Simulation summary

## Ba2TaO3N (Cmcm)
DD-r²SCANH with spin-orbit coupling results
DD-r2SCANH minimum direct gap minus fundamental gap: 0.00 eV

## zinc aluminum telluride (C2/m)
DD-r²SCANH with spin-orbit coupling results
DD-r2SCANH minimum direct gap minus fundamental gap: 0.07 eV

## Ca7Se6Cl2 (P4/mmm)
DD-r²SCANH with spin-orbit coupling results
DD-r2SCANH minimum direct gap minus fundamental gap: 0.00 eV

## CsSn2Cl5 (I4/mcm)
DD-r²SCANH with spin-orbit coupling results
DD-r2SCANH minimum direct gap minus fundamental gap: 0.06 eV

## Rb2MgBr4 (I4/mmm)
DD-r²SCANH with spin-orbit coupling results
DD-r2SCANH minimum direct gap minus fundamental gap: 0.17 eV

## Cs2NiPt2Se4 (Fmmm)
DD-r²SCANH with spin-orbit coupling results
DD-r2SCANH minimum direct gap minus fundamental gap: 0.00 eV

## Mg3Sc2Si3O12 (I-42d)
DD-r²SCANH results
DD-r2SCANH minimum direct gap minus fundamental gap: 0.02 eV

## lutetium orthophosphate (I4_1/a)
DD-r²SCANH with spin-orbit coupling results
DD-r2SCANH minimum direct gap minus fundamental gap: 0.06 eV

## barium borate (P2_12_12_1)
DD-r²SCANH with spin-orbit coupling results
DD-r2SCANH minimum direct gap minus fundamental gap: 0.02 eV

## Hg2PtI6 (P-1)
DD-r²SCANH with spin-orbit coupling results
DD-r2SCANH minimum direct gap minus fundamental gap: 0.31 eV

## Ag2PdCl5 (P-1)
DD-r²SCANH with spin-orbit coupling results
DD-r2SCANH minimum direct gap minus fundamental gap: 0.02 eV

## double perovskite strontium aluminum tantalate
DD-r²SCANH with spin-orbit coupling results
DD-r2SCANH minimum direct gap minus fundamental gap: 0.00 eV

## RbP3O8 (P1)
DD-r²SCANH with spin-orbit coupling results
DD-r2SCANH minimum direct gap minus fundamental gap: 0.09 eV

## yttrium(III) oxide (R-3c)
DD-r²SCANH with spin-orbit coupling results
DD-r2SCANH minimum direct gap minus fundamental gap: 0.10 eV

## La2InAlO6 (R-3)
DD-r²SCANH with spin-orbit coupling results
DD-r2SCANH minimum direct gap minus fundamental gap: 0.12 eV

## α-V2O5 (Pmmn)
DD-r²SCANH results
DD-r2SCANH minimum direct gap minus fundamental gap: 0.35 eV